Relaxed structures from a DFT study of Al(CH3)2 adsorbed on W(110)

They can include metastable forms and reference structures, such as a clean host or a free molecule. Learned potentials proposed many of the starting structures, and made any amorphous part.

A slab (AlC2H6W64), relaxed in rev-vdW-DF2 with the first 32 atoms held:
73
Lattice="10.9878 0 0 -3.6626 10.3594 0 0 0 25" pbc="T T F"
W 0 0 6
W 2.747 0 6
W 5.494 0 6
W 8.241 0 6
W -0.916 2.59 6
W 1.831 2.59 6
W 4.578 2.59 6
W 7.325 2.59 6
W -1.831 5.18 6
W 0.916 5.18 6
W 3.663 5.18 6
W 6.41 5.18 6
W -2.747 7.769 6
W 0 7.769 6
W 2.747 7.769 6
W 5.494 7.769 6
W 0.916 1.295 8.243
W 3.663 1.295 8.243
W 6.41 1.295 8.243
W 9.156 1.295 8.243
W 0 3.885 8.243
W 2.747 3.885 8.243
W 5.494 3.885 8.243
W 8.241 3.885 8.243
W -0.916 6.475 8.243
W 1.831 6.475 8.243
W 4.578 6.475 8.243
W 7.325 6.475 8.243
W -1.831 9.064 8.243
W 0.916 9.064 8.243
W 3.663 9.064 8.243
W 6.41 9.064 8.243
W 0.002 -0.001 10.493
W 2.745 0.002 10.488
W 8.231 0.006 10.486
W -0.906 2.6 10.468
W 1.837 2.588 10.49
W 4.589 2.583 10.493
W 7.324 2.6 10.486
W 0.914 5.182 10.487
W 3.67 5.167 10.484
W 6.399 5.186 10.494
W 9.152 5.183 10.489
W -0.006 7.77 10.48
W 2.752 7.76 10.486
W 5.486 7.777 10.497
W 8.236 7.771 10.484
W 1.839 10.354 10.493
W 9.196 1.342 12.643
W -0.011 3.868 12.647
W 1.796 6.453 12.614
W 0.902 9.056 12.645
W 0.931 1.294 12.674
W 3.672 1.29 12.661
W 6.414 1.269 12.71
W 2.746 3.875 12.654
W 5.49 3.88 12.659
W 8.222 3.886 12.663
W -0.931 6.475 12.656
W 4.596 6.476 12.712
W 7.331 6.493 12.654
W 3.632 8.997 12.746
W -1.83 9.065 12.656
W 6.439 9.108 12.666
H 4.273 6.633 14.711
C 4.15 7.786 14.673
Al 8.077 0.286 14.756
H 3.227 7.875 15.271
H 5.005 8.108 15.288
C 8.174 0.216 16.714
H 8.112 1.234 17.126
H 3.683 9.985 17.135
H 5.459 10.132 17.052
